First-principles data

Crystal & Case & Functional & Remark & Transition level above valence band of In0.5Ga0.5As (+1/-1) [eV] & Transition level above valence band of In0.5Ga0.5As (0/-1) [eV] & Transition level above valence band of In0.5Ga0.5As (-1/-2) [eV] \\
\hline
an As vacancy near the interface of Al2O3 on As-terminated In0.5Ga0.5As(001) & 9.7 Å into the In0.5Ga0.5As from interface 1, the upper As-terminated (001) face of In0.5Ga0.5As against Al2O3, at a site bonded to 2 Ga + 2 In & DFT-r2SCAN & one site in one model; one charge is only metastable; not converged with the cell's size; the same calculation in HSE06 missed its lab check & 0.45 & 0.42 & 0.84 \\